tetragonal Ti4CuNi in P4/mmm, tetragonal, pressurized to 4 GPa by HISS → volume per atom 14.4 Å^3/atom
hexagonal Mo2Al2C in P63/mmc, hexagonal, lattice parameters set to Mo2Ga2C values by GGA-PBEsol → DOS within ~0.2 eV of E_F 0.407 states/eV per atom
A15 V3Sn in Pm-3n, cubic by PET-OMat-S (machine-learned potential) → formation energy per atom -0.07 eV atom⁻¹ [experiment: formation enthalpy = -66.9 kJ/mol (cubic, 298 K)]
trigonal FeCoSi in P3m1, trigonal, biaxially strained by +2% in the (11-20) plane by HSE06 hybrid DFT → DOS within ~0.2 eV of E_F 0.236 states/eV per atom, spin polarisation in the vicinity of the Fermi level 16.14 %, largest on-site spin moment 3.041 μB